Computed values

At the RPA@r²SCAN level, intermetallic TaNb5 (Cmmm) (remark: doubtful: it includes the strain energy of another functional's geometry) shows an energy of formation of 0.01 eV/atom. According to r²SCAN+rVV10, HfTiMnPd (P4mm) has a density of states within about 0.2 eV of the Fermi level of 0.607 states/eV per atom and a mean Fermi velocity of 4.291 10⁵ m/s.